Computed values

La–Y co-doped polar o-phase ZrO2 (Pca2_1) with La on 3.12% and Y on 3.12% of cation sites, compensated by vacancies on 1.56% of O sites, zero stress, single Zr30LaYO63 SQS cell, homogeneous polarization switching with polar and spacer layers interchanged by r2SCAN+rVV10 -> V/N_cation at the transition state 34.43 Å³, computed band gap (at the transition state) 4.00 eV
polar o-Hf0.5Zr0.5O2 with 3.12% of the cations replaced by Ba and 1.56% of the O sites left vacant as compensation, relaxed lattice parameters and positions (zero stress), one Zr16Hf15BaO63 SQS, no configurational averaging by r2SCAN+rVV10 -> volume per cation site 33.83 Å³, average polar anion displacement relative to the fluorite structure 0.288 Å
polar o-Hf0.5Zr0.5O2 with 3.12% of the cations replaced by Ca and 1.56% of the O sites left vacant as compensation, Zr16Hf15CaO63 SQS supercell, one configuration, matched to the polar phase's (111) plane at 0% biaxial strain, own lowest-energy orientation by r2SCAN+rVV10 -> volume per cation site 33.69 Å³, mean biaxial stress (tension positive) 0.2 GPa
wurtzite AlN with 8.33% Sc on the cation sublattice, (0001) film, ε_xx = ε_yy = 0%, single SQS cell (Al44Sc4N48), lowest unconstrained switching pathway found, 48 f.u. switched by r2SCAN+rVV10 -> V/N_cation at the transition state 21.65 Å³, saddle-point c/a ratio 1.612, computed band gap (at the transition state) 4.20 eV
Gd-doped m-HfO2 (P21/c), 12.5 cat% Gd, with 3.12% compensating O vacancies, Hf28Gd4O62 SQS supercell, one configuration, matched to the polar phase's (001) plane at -2% biaxial strain, own lowest-energy orientation by r2SCAN+rVV10 -> volume per cation site 34.12 Å³, mean biaxial stress (tension positive) -9.3 GPa
polar orthorhombic (Pca21) Hf0.5Zr0.5O2 with Gd on 6.25% of the cation sites, Si on 3.12% of the cation sites and compensating vacancies on 1.56% of the O sites, stress-free, one quasi-random Zr15Hf14Gd2SiO63 cell, uniform polarization reversal with the polar and spacer layers swapping roles by r2SCAN+rVV10 (remark: includes an atom's hop to another site; 4f levels left out) -> V/N_cation at the transition state 34.00 Å³, computed band gap (at the transition state) 4.50 eV
wurtzite Al0.67Sc0.33N with 16.7% Ga on the cation sublattice, (0001) thin film, in-plane biaxial strain -2%, one Al24Sc16Ga8N48 quasirandom supercell, homogeneous ferroelectric switching along the path through the planar h-BN-like configuration by r2SCAN+rVV10 -> V/N_cation at the transition state 20.90 Å³, saddle-point c/a ratio 1.467, computed band gap (at the transition state) 2.09 eV
polar orthorhombic (Pca21) HfO2 with Zr on 75% of the cation sites, relaxed lattice parameters and positions (zero stress), one Zr24Hf8O64 SQS, no configurational averaging by r2SCAN+rVV10 -> volume per cation site 33.69 Å³, average polar anion displacement relative to the fluorite structure 0.289 Å
wurtzite ZnO with 4.17% Be on the cation sublattice, zero stress, single Zn46Be2O48 SQS, homogeneous polarization switching via the nonpolar h-BN-like phase by r2SCAN+rVV10 -> V/N_cation at the transition state 22.09 Å³, saddle-point c/a ratio 1.327, computed band gap (at the transition state) 1.58 eV
wurtzite Al0.67Sc0.33N with Y on 8.33% of the cation sites, stress-free, one quasi-random Al28Sc16Y4N48 cell by r2SCAN+rVV10 -> volume per cation site 24.07 Å³, c/a ratio 1.510, mean internal coordinate u 0.3999
polar orthorhombic (Pca21) ZrO2 with Ce on 6.25% of the cation sites, ε = +2% (biaxial), (111) film, Zr30Ce2O64 SQS supercell, uniform P reversal, oxygen moving across the cation planes via a Pbcm structure by r2SCAN+rVV10 -> V/N_cation at the transition state 34.54 Å³, computed band gap (at the transition state) 2.29 eV
antipolar orthorhombic Pbca HfO2 with a magnesium cation fraction of 3.12% and a compensating oxygen-vacancy concentration of 1.56% of O sites, Hf31MgO63 SQS supercell, one configuration, matched to the polar phase's (001) plane at +1% biaxial strain, own lowest-energy orientation by r2SCAN+rVV10 -> volume per cation site 33.14 Å³, mean biaxial stress (tension positive) 3.0 GPa
wurtzite Al0.75Sc0.25N with La on 8.33% of the cation sites, (0001) film at +3% biaxial strain, one quasi-random Al32Sc12La4N48 cell, uniform polarization reversal through the layered hexagonal structure by r2SCAN+rVV10 -> V/N_cation at the transition state 22.54 Å³, saddle-point c/a ratio 1.335, computed band gap (at the transition state) 1.83 eV
polar o-Hf0.5Zr0.5O2 with 6.25% of the cations replaced by Cr and 1.56% of the O sites left vacant as compensation, relaxed lattice parameters and positions (zero stress), one Hf15Zr15Cr2O63 SQS, no configurational averaging by r2SCAN+rVV10 -> volume per cation site 33.28 Å³, average polar anion displacement relative to the fluorite structure 0.263 Å, net spin magnetic moment of the simulation cell, parallel initial spins 6 Bohr magnetons
wurtzite Al0.75Sc0.25N with Hf on 8.33% of the cation sites and C on 8.33% of the anion sites, zero stress, single Al32Sc12Hf4C4N44 SQS, homogeneous polarization switching via the nonpolar h-BN-like phase by r2SCAN+rVV10 -> V/N_cation at the transition state 22.21 Å³, saddle-point c/a ratio 1.263, computed band gap (at the transition state) 1.52 eV
wurtzite GaN co-doped with Zn (8.33% of cation sites) and Si (8.33% of cation sites), (0001) film, biaxial strain ε = +2%, one quasi-random cation arrangement in a Ga40Zn4Si4N48 cell by r2SCAN+rVV10 -> volume per cation site 23.00 Å³, c/a ratio 1.583, mean internal coordinate u 0.3814, mean biaxial stress (tension positive) 8.2 GPa
Pca2₁ ZrO2 with Ge on 6.25% of cation sites, the dopants filling neighbouring cation planes one after another along b, no external stress, supercell composition Zr30Ge2O64 by r2SCAN+rVV10 -> volume per cation site 33.87 Å³, average polar anion displacement relative to the fluorite structure 0.227 Å
wurtzite GaN with 16.7% Lu on the cation sublattice, (0001) film, biaxial strain ε = +3%, one quasi-random cation arrangement in a Ga40Lu8N48 cell by r2SCAN+rVV10 -> volume per cation site 25.01 Å³, c/a ratio 1.518, mean internal coordinate u 0.3919, mean biaxial stress (tension positive) 9.5 GPa
polar o-HfO2 with 6.25% of the cations replaced by Gd and 1.56% of the O sites left vacant as compensation, (111) film, biaxial strain ε = +2%, one quasi-random cation arrangement in a Hf30Gd2O63 cell by r2SCAN+rVV10 -> volume per cation site 34.32 Å³, average polar anion displacement relative to the fluorite structure 0.251 Å, mean biaxial stress (tension positive) 6.5 GPa
wurtzite ZnO, (0001) film at +2% biaxial strain by r2SCAN+rVV10 -> volume per cation site 23.82 Å³, c/a ratio 1.545, mean internal coordinate u 0.3909, mean biaxial stress (tension positive) 4.2 GPa
polar orthorhombic (Pca21) ZrO2 with Al on 6.25% of the cation sites, Y on 6.25% of the cation sites and compensating vacancies on 3.12% of the O sites, stress-free, one quasi-random Zr28Al2Y2O62 cell by r2SCAN+rVV10 (remark: a more distorted form of the stress-free polar phase is lower) -> volume per cation site 34.03 Å³, average polar anion displacement relative to the fluorite structure 0.234 Å
polar o-ZrO2 with 3.12% of the cations replaced by Sr and 1.56% of the O sites left vacant as compensation, (111) film, ε_xx = ε_yy = +3%, single SQS cell (Zr31SrO63), lowest unconstrained switching pathway found, 32 f.u. switched by r2SCAN+rVV10 -> V/N_cation at the transition state 35.03 Å³, computed band gap (at the transition state) 4.14 eV
wurtzite ZnO with 50% Mg on the cation sublattice, (0001) film, ε_xx = ε_yy = +2%, single SQS cell (Zn24Mg24O48), lowest unconstrained switching pathway found, 48 f.u. switched by r2SCAN+rVV10 -> V/N_cation at the transition state 23.56 Å³, saddle-point c/a ratio 1.497, computed band gap (at the transition state) 2.49 eV
polar o-HfO2 with 3.12% of the cations replaced by Sr and 1.56% of the O sites left vacant as compensation, Hf31SrO63 SQS supercell, one configuration, matched to the polar phase's (001) plane at 0% biaxial strain, own lowest-energy orientation by r2SCAN+rVV10 -> volume per cation site 33.36 Å³, mean biaxial stress (tension positive) 0.0 GPa
Zn-doped wurtzite GaN with 18.8% cation substitution and compensating N vacancies on 6.25% of N sites, unstressed, one Ga39Zn9N45 SQS, +P to −P along the lowest unconstrained path located, 48 f.u. switched by r2SCAN+rVV10 -> V/N_cation at the transition state 23.82 Å³, saddle-point c/a ratio 1.645, computed band gap (at the transition state) 0.89 eV
wurtzite AlN co-doped with Ca (8.33% of cation sites) and Si (8.33% of cation sites), (0001) film, ε_xx = ε_yy = +3%, single SQS cell (Al40Ca4Si4N48), lowest unconstrained switching pathway found, 48 f.u. switched by r2SCAN+rVV10 -> V/N_cation at the transition state 22.46 Å³, saddle-point c/a ratio 1.532, computed band gap (at the transition state) 3.21 eV
polar orthorhombic (Pca21) ZrO2 with Ti on 6.25% of the cation sites, (111) film at +1% biaxial strain, one quasi-random Zr30Ti2O64 cell, uniform polarization reversal through the tetragonal structure by r2SCAN+rVV10 -> V/N_cation at the transition state 34.00 Å³, computed band gap (at the transition state) 3.55 eV
wurtzite Ga0.75Sc0.25N with 8.33% Gd on the cation sublattice, relaxed lattice parameters and positions (zero stress), one Ga32Sc12Gd4N48 SQS, no configurational averaging by r2SCAN+rVV10 -> volume per cation site 25.02 Å³, c/a ratio 1.566, mean internal coordinate u 0.3882
polar o-HfO2 with 3.12% of the cations replaced by Ca and 1.56% of the O sites left vacant as compensation, ε = -2% (biaxial), (111) film, Hf31CaO63 SQS supercell, uniform P reversal, spacer and polar layers trading places by r2SCAN+rVV10 -> V/N_cation at the transition state 33.16 Å³, computed band gap (at the transition state) 4.37 eV
tetragonal (P42/nmc) ZrO2, clamped to the polar phase's (101) plane at -2% biaxial strain, in its own lowest orientation by r2SCAN+rVV10 -> volume per cation site 32.99 Å³, mean biaxial stress (tension positive) -7.1 GPa
wurtzite Al0.75Sc0.25N:Si with 6.25% cation-site substitution and 2.08% of cation sites vacant for charge compensation, (0001) film, biaxial strain ε = 0%, one quasi-random cation arrangement in an Al32Sc12Si3N48 cell by r2SCAN+rVV10 -> volume per cation site 22.31 Å³, c/a ratio 1.554, mean internal coordinate u 0.3927, mean biaxial stress (tension positive) 0.0 GPa
NaCl-type GaN with In substituting 50% of the cations, relaxed lattice parameters and positions (zero stress), one Ga24In24N48 SQS, no configurational averaging by r2SCAN+rVV10 -> volume per cation site 22.55 Å³